Simulation summary

monoclinic ZrO₂, space group P21/c, with Ge on 3.12% and Sn on 3.12% of cation sites, stress-free, one quasi-random Zr30GeSnO64 cell by r2SCAN+rVV10 => effective CN of Ge 5.6, mean Ge bond length 1.930 angstrom, effective CN of Zr 6.6, mean Zr bond length 2.137 angstrom, effective CN of Sn 6.2, mean Sn bond length 2.096 angstrom